{"compound": "interstitial O in a stack of orthorhombic Hf0.5Zr0.5O2 between W(001) electrodes with 6.0 more O per nm²", "system": "in the electrode's outer plane at interface 2, 7.5×10¹³ per cm²", "method": "LAK", "remark": "one site in one model", "Bader charge of the O atom [e]": -1.28}
{"compound": "gaseous SnBrI2", "system": "name: bromodiiodotin", "method": "ωB97X-D3(BJ)", "Hirshfeld charge on the Sn atom [e]": 0.33, "Hirshfeld charge on the Br atom [e]": -0.16, "Hirshfeld charge on each I atom [e]": -0.09, "Hirshfeld spin population on the Sn atom": 0.49, "Hirshfeld spin population on the Br atom": 0.13, "Hirshfeld spin population on each I atom": 0.19}
{"compound": "gas-phase reaction Ga(NiPr2)3 → GaH(NiPr2)2 + iPrN=CMe2", "method": "ωB97M-V//PBE0-D3(BJ)", "remark": "not checked against measurements", "reaction enthalpy at 298 K [kJ/mol]": 85.5, "Gibbs energy of reaction at 298 K and 1 bar [kJ/mol]": 18, "Gibbs energy of reaction at 500 K and 1 bar [kJ/mol]": -29, "Gibbs energy of reaction at 700 K and 1 bar [kJ/mol]": -75}
{"compound": "beta-SiC", "system": "Br_C center", "method": "HSE06 + a hydrogenic model with r²SCAN's band mass", "transition level above valence band (+1/0) [eV]": 2.19, "transition level below conduction band (+1/0) [eV]": 0.04}
{"compound": "Mo(C6H6) adsorbed on Si-terminated tetragonal MoSi2(112) precovered with 9.7 Si per nm²", "system": "1.24 nm² cell", "method": "rev-vdW-DF2", "remark": "the surface itself rearranges; the layer rearranges into a lower form than its reference; the layer has a lower arrangement that the search missed", "shortest bond from adsorbate Mo to surface Si [Å]": 2.45, "shortest bond from adsorbate Mo to surface Mo [Å]": 3.41, "longest Mo-C bond length within the adsorbate [Å]": 2.39, "longest C-C bond length within the adsorbate [Å]": 1.44}
{"compound": "amorphous mixed oxide of indium, gallium and zinc in the atomic proportions 2:1:1", "system": "O atom (bonded to 1 In and 3 Zn at 2.04 to 2.11 Å), melt-quench model no. 2, without defects", "method": "DFT (r2SCAN)", "remark": "such values missed their lab check; a learned potential made the glass", "quadrupole coupling C_Q of ¹⁷O [MHz]": 3.62, "field-gradient asymmetry η": 0.55}
{"compound": "Na on the Pb site at the 180° ferroelectric domain wall on the (100) plane in tetragonal PbTiO₃", "system": "SrTiO₃-clamped a and b axes, net charge -1 on the defect, crystal coordinates (0, 0, 0) in the non-polar parent cell, defect density on the wall 1 per 65 Å², wall moving as a whole flat front", "method": "HSE06 on r²SCAN+rVV10 geometries", "remark": "not checked against measurements; may not be converged with the cell's length", "barrier for the same area of wall without the defect [eV]": 0.402}
{"compound": "CF₃ on the (0001) face of low-quartz SiO₂ bearing 9.7 geminal silanol groups per nm²", "system": "molecular adsorbate, areal density 0.70 nm⁻²", "method": "r²SCAN+rVV10", "shortest nonbonded distance from adsorbate F to surface Si [Å]": 3.23, "largest change in C-F bond length on adsorption [Å]": 0.008}